First-principles data

Q: What does HSE give for Mg5NiIn (P4/mmm)?
A: The formation energy from the elements is -0.11 eV per atom.